Computed values

Q: What does DFT-PBEsol give for diffusive transport of nitrogen in the bulk of copper (remark: the same calculation in r2SCAN missed its lab check)?
A: The activation energy including any defect formation is 1.08 eV.